compound; system; functional; remark; ¹⁷O C_Q [MHz]
amorphous form of InGaZnO4; "O atom (bonded to 1 In, 1 Ga and 2 Zn; 3.46 Å from the defect) at an O vacancy (charge 0; the missing O was bonded to 1 Ga and 3 Zn; nearest metals Zn at 1.7 Å, Zn at 1.8 Å, Ga at 1.8 Å, Zn at 2.6 Å and In at 3.4 Å)"; LAK on r2SCAN geometries; "such values missed their lab check; a learned potential made the glass"; 1.80